Computed values

unmodified WO₃(001) in the monoclinic phase, ordered monolayer of the alcohol C18H38O (R-OH → RO* + H*, R = octadecyl, H* on a surface anion), areal density 1.84 nm⁻², 1-molecule supercell
functional: rev-vdW-DF2
remark: protons moved, so the layer isn't quite the equation's product
number of gauche defects in the chains: 0 per cell
mean molecule–substrate bond count: 1 per molecule
O–W adsorption bond length (O of the molecule, W of the surface): 2.26 Å

H-transfer step from adsorbed CNH₂ to the W(110) surface, CNH₂* → CNH* + H*
functional: optB88-vdW//rev-vdW-DF2
remark: the same calculation in rev-vdW-DF2 missed its lab check
transition-state energy relative to the adsorbed reactant: 1.22 eV

reaction HCOOH* + F* → HCOO* + HF* on Mo(110) precovered with 10.7 F per nm², 1.12 nm² surface supercell
functional: rev-vdW-DF2
remark: not checked against measurements; the layer rearranges into a higher form than its reference, and a lower one may exist; an adsorbed state may be short-lived; the layer has a lower arrangement that the search missed
reaction energy E_rxn, non-interacting separate adsorbates: 0.13 eV

clean (100)-oriented TiN surface, surface Ti atom (bonded to 5 N, and to N of the adsorbate; 0.1 Å below the adsorbate-free surface's top heavy atom) beside intact adsorbed N2, surface concentration Γ = 0.86 nm⁻²
functional: r2SCAN+rVV10
minimum Ti–N bond length: 2.10 Å
d_max(Ti–N): 2.14 Å
Ti(surface)-N(adsorbate) bond distance: 2.17 Å

beta-silicon nitride [P6₃/m], vanadium on the Si site, q = -1, S = 2/2, without phonon–carrier scattering, n_def = 1×10²⁰ cm⁻³
functional: HSE06 (partly with r2SCAN force constants) + T-matrix and Boltzmann transport
remark: the same calculation in r2SCAN missed its lab check on dopants that give free carriers; the defect's scattering is probably a little low; leaves out scattering by the defect's spin or reorientation; this method makes the pure crystal's conductivity far too high
average phonon-defect relaxation rate 1/τ at 2 THz, force-constant change only: 0.86 ns⁻¹
average phonon-defect relaxation rate 1/τ at 3 THz, force-constant change only: 12 ns⁻¹
average phonon-defect relaxation rate 1/τ at 4 THz, force-constant change only: 22 ns⁻¹
average phonon-defect relaxation rate 1/τ at 6 THz, force-constant change only: 160 ns⁻¹
average phonon-defect relaxation rate 1/τ at 8 THz, force-constant change only: 150 ns⁻¹
average phonon-defect relaxation rate 1/τ at 12 THz, force-constant change only: 110 ns⁻¹

organosilicate glass (SiCOH) with two methyl groups to three Si (modelled as Si27C18O45H54), reaction Si-O + H2S → Si-SH + H-O of one molecule with one Si-O bond, at one 1.62 Å bond picked as typical, with the attacked Si bonded to 4 O, and the leaving O to 2 Si at an angle of 139° to the bond
functional: rev-vdW-DF2 on r2SCAN+rVV10 geometries
remark: barely checked against measurements; the glass is a bond-switching model; probably about 0.2 eV too low, to judge by coupled cluster on molecules
barrier height ΔE‡ relative to the infinitely separated molecule and glass: 1.77 eV
E_act with respect to the molecule's most favorable state next to the bond: 2.12 eV

pre-reactive complex for gas-phase ligand exchange between Ir(CH₂CHCH₂)(CO)₃ and BH₃ to form IrH(CO)₃ and BH₂CH₂CHCH₂, multiplicity: singlet
functional: ωB97X-D3(BJ)
molar entropy at 298 K and 1 bar referenced to the isolated reactants: -154.2 J/(mol K)
Ir···B separation in the additional bonding contact between the reactants: 2.52 Å
Mayer bond order of the additional Ir–B bond between the two reactants: 0.20
Σq_Hirshfeld (atoms of reactant 1): 0.40 e

rhodium [Fm-3m], relaxed [111] tensile loading at a fixed hydrostatic pressure of 8 GPa, with the pressurized crystal as the stress and strain reference
functional: RPBE
remark: not checked against measurements; in r2SCAN an instability sets in before the peak
tensile σ_ideal (first true-stress peak): 41.6 GPa
nominal tensile strain at the stress maximum: 22.5 %

non-crystalline In–Ga–Zn oxide with [In]:[Ga]:[Zn] = 3:1:2, O atom (bonded to 1 Ga and 3 Zn at 1.83 to 2.11 Å), quenched structure 7, no defects
functional: LAK on r2SCAN geometries
remark: such values missed their lab check; a learned potential made the glass
¹⁷O NMR quadrupolar coupling parameter C_Q: 1.73 MHz

CsCl-type RhTi, DFT-r2SCAN optimised crystal structure
functional: r2SCAN + SOC + Boltzmann transport with a constant mean free path
remark: the same calculation in r2SCAN missed its lab check; the lattice has imaginary phonons at 295 K in one or more functionals
1/(e·abs(mean RH)) at 295 K: 6.73 ×10²² cm⁻³
Hall mobility per nm of mean free path at 295 K: 1.69 cm2/V·s

cadmium sulfide [P6₃mc], H interstitial at the (0001) I2 stacking fault, defect charge of +1
functional: r²SCAN
remark: not checked against measurements
minimum segregation energy over sites in the planar fault, for the side of the polar fault on which the defect has the lower energy, negative if bound to the fault: 0.003 eV
minimum segregation energy over sites near the planar fault, for the side of the polar fault on which the defect has the lower energy, negative if bound to the fault: -0.012 eV

a-InGaZnO₄ (6.9 OH/nm²), reaction C4H9S* → C4H8 + S* + H* at a full inhibitor layer of butanethiol (bound by BuSH + OH* → C4H9S* + H2O; 5.2 per nm²), 1.16 nm² surface unit cell
functional: r2SCAN+rVV10
remark: one patch of a glass that a learned potential made; other bonds change too; the slab has a lower form
dTS(H–O) of the bond formed in the reaction: 1.19 Å
S–C separation at the saddle point for the bond that breaks: 2.38 Å
C–H separation at the saddle point for the bond that breaks: 1.43 Å
lower bound on the saddle-point imaginary frequency: 1134 cm^-1

gas-phase dissociative ionization e⁻ + CuCl(NMe3) → Cu(NMe3)⁺ + Cl + 2 e⁻
functional: ωB97M-V//ωB97X-D3(BJ)
remark: not checked against measurements
thermochemical threshold at 0 K: 10.50 eV

bare C54-TiSi2(001), Si atom (in Cl2HSi; bonded to H and 2 Cl, and to Si of the surface) of reacted SiHCl3 (split into Cl2HSi (on Si and Ti) and Cl (on Ti)), coverage 0.64 per nm²
functional: PBEsol ΔSCF on r2SCAN+rVV10 geometries
remark: not checked against measurements; the thin slab distorts; the surface is metastable, as it has a lower form; other products may be lower
Si 2p3/2 core-level shift relative to Si bonded to H and 3 Cl in gas-phase SiHCl₃, with the work function of the adsorbate-free surface added: -3.94 eV

bare GaAs(001)-β2(2×4), reaction Zn(CH3)2(g) → ZnCH3* + CH3* (dissociative adsorption) at the two atoms of one dimer (bare As and bare As), topmost dimer, cell area 2.55 nm²
functional: rev-vdW-DF2//r2SCAN+rVV10
remark: r2SCAN+rVV10 missed its lab check on barriers; a lower path may exist
activation barrier relative to the adsorbed state: 1.51 eV
apparent barrier referenced to separated reactants: 1.16 eV
Ea,rev: 1.66 eV
overall energy barrier (largest rise from any state to a later one): 1.51 eV

HfAl₂O₅ in non-crystalline form, reaction Al-O + NH3 → Al-NH2 + H-O of one molecule with one Al-O bond, single reaction site picked for a low TS: breaking bond 1.8 Å, first shell of attacked Al 4 O, first shell of leaving O 3 Al, angles to the bond at leaving atom 120° and 131°
functional: transition-state theory on r2SCAN+rVV10
remark: not checked against measurements; a learned potential made the glass; other bonds change too; may be several orders of magnitude too high; the search is unsure in glasses with a metal; includes the molecule's move from another atom, where it may react more easily; no tunnelling or back reaction
log₁₀ of the elementary-step rate constant in s⁻¹ once the molecule has reached the bond, at 25 °C: 10.0

Ge–H cleavage reaction of Ge(OH)₃-H with OH⁻ in water, 3 added explicit waters, c(etchant) = 1 mol/L, along the associative path
functional: ωB97M-V/SMD//B3LYP-D4
remark: this method missed its lab check
Gibbs free energy of the reactant complex relative to the separated reactants at 25 °C: 5.8 kJ mol⁻¹
Gibbs free energy of the first transition state (Ge-O bond formation and H transfer) relative to the separated reactants at 25 °C: 30.5 kJ mol⁻¹
ΔG for forming the first intermediate, an adduct, from the separate reactants at 25 °C: 5.3 kJ mol⁻¹
free energy of the second transition state (Ge–H bond breaking) relative to the isolated reactants at 25 °C: 93.1 kJ mol⁻¹
G_rel of intermediate 2 after bond scission and attachment of a new group to the center (25 °C, reference: separated reactants): 83.0 kJ mol⁻¹
free energy of the H-transfer transition state TS3 relative to the isolated reactants at 25 °C: 84.6 kJ mol⁻¹

gas-phase reaction Hf(CH3)2Cp2 + SiH(OSiH3)3 → HfH(CH3)2Cp + Si(OSiH3)3(cyclo[CHCHCHCHCH]), second reactant: a molecular model of a hydride; surface modeled: silica
functional: r2SCAN-D4//ωB97X-D3(BJ)
remark: not checked against measurements
molar reaction enthalpy ΔrH at T = 298 K: 161.3 kJ mol⁻¹

bare Cu(110), etch step NF3(g) → F (on 2 Cu) + NF2 (on 2 Cu) (NF3 breaking its N-F bond), 1.08 nm² cell
functional: transition-state theory on RPBE//r2SCAN+rVV10
remark: not checked against measurements
lg(r/s⁻¹) per free surface site at 25 °C, starting from the gas at a pressure of 1 Torr: -5.8
lg(r/s⁻¹) per free surface site at 250 °C, starting from the gas at a pressure of 1 Torr: -2.2
lg(r/s⁻¹) per free surface site at 600 °C, starting from the gas at a pressure of 1 Torr: -0.1

gas-phase reaction Si(CH3)3(OCH3) + Si(OH)3(Si(OH)3) → Si(CH3)3(Si(OH)3) + Si(OH)3(OCH3), second reactant: a molecular model of an oxygen vacancy, which is an Si-Si bond; surface modeled: silica
functional: r2SCAN-D4//ωB97X-D3(BJ)
remark: not checked against measurements
enthalpy of activation at 298 K (singlet pathway, from separated reactants): 132.8 kJ mol⁻¹

third transition state in the aqueous cleavage of the Si-O bond of SiF2-O in the ring SiF2O(SiH2O)2 (a cluster model of strained SiO2) by HF2⁻, 3 further explicit waters, etchant at 1 mol/L, associative path; at this point: 2 H transfers
functional: ωB97M-V/SMD//B3LYP-D4
Wiberg bond index of the Si–O bond to the leaving group: 0.41
q_IAO(central Si): 1.94 e
leaving O atom charge (IAO): -0.91 e

two-layer ZrSe₂ in antiparallel alignment with one layer translated half the way from AbC AcB to AbC BaC stacking, stacking read from the bottom up, capitals denote anions, electrostatically doped in a symmetric double-gate geometry, carrier temperature 300 K, ions clamped
functional: rev-vdW-DF2
remark: not checked against measurements
electronic free energy relative to AbC AcB stacking with 3×10¹³ electrons per cm²: 12.83 meV per unit cell

one Zr atom on free-standing pristine monolayer 1T-PtS2
functional: rev-vdW-DF2 on r2SCAN+rVV10 geometries
remark: the same calculation in r2SCAN+rVV10 missed its lab check
binding energy at the global-minimum site with respect to the free atom, positive if bound: 7.93 eV
energy at the penetration transition state, referenced to the free atom: -5.12 eV

single adatom of Mo on Ta(110) with one quarter of its top-layer sites taken by Cu
functional: r2SCAN+rVV10
remark: the added element's arrangement is assumed
shortest adatom–Ta bond length at the global-minimum site: 2.41 Å
had at the global-minimum site (zero at the clean surface's outermost atom): 1.31 Å
Bader charge in the most favourable adsorption site: -0.41 e
abs(ms) of the adatom from Hirshfeld partitioning, lowest-energy adsorption site: 0.00 Bohr magnetons